Formula & Symmetry & System & Theory & Remark & Result \\
\hline
NbMoAs2 & Imm2 & - & PBE & - & density of states within about 0.2 eV of the Fermi energy 0.489 states/eV per atom; average band velocity magnitude at E$_F$ 4.188 10⁵ m/s \\
bcc iron(111) & Im$\bar{3}$m, cubic & film thickness 9.0 Å & PBEsol & - & density of states within about 0.2 eV of the Fermi energy 1.141 states/eV per atom; near-E$_F$ spin polarization -1.35 %; largest local magnetic moment (spin contribution) 2.841 μB \\
L12 Fe$_3$Ge(111) & - & film thickness 8.3 Å & PBEsol & - & density of states within about 0.2 eV of the Fermi energy 0.672 states/eV per atom; near-E$_F$ spin polarization -51.66 %; largest local magnetic moment (spin contribution) 2.262 μB \\
orthorhombic Al$_2$In$_2$Ba(010) & Imm2, orthorhombic & film thickness 7.1 Å & PBEsol & - & density of states within about 0.2 eV of the Fermi energy 0.654 states/eV per atom \\
orthorhombic Cu$_2$Ni & Immm, orthorhombic & - & PBEsol & doubtful & density of states within about 0.2 eV of the Fermi energy 0.554 states/eV per atom \\
MoWSi$_4$ & - & (100)-oriented film, ~8 Å thick ({001} of the parent tetragonal lattice), outermost Si replaced by As & RPBE & - & density of states within about 0.2 eV of the Fermi energy 0.745 states/eV per atom \\
Ag & Fm-3m & (111) surface, 18.7 Å film & PBE+D3 & - & density of states within about 0.2 eV of the Fermi energy 0.272 states/eV per atom \\
tetragonal Fe$_2$KAs$_2$ & I4/mmm, tetragonal & - & PBEsol & - & density of states within about 0.2 eV of the Fermi energy 0.839 states/eV per atom; near-E$_F$ spin polarization -64.94 %; largest local magnetic moment (spin contribution) 0.824 μB \\